Simulation summary

compound; method; remark; E_seg relative to the same defect in bulk NiAl (negative = bound) [eV]
diffusion of the pair of substitutional S and a vacancy on Al sites along the Σ5 (310)[001] symmetric tilt grain boundary in CsCl-type NiAl; RPBE; "not checked against measurements; the defect's lowest form includes an antisite, and might come apart"; -1.60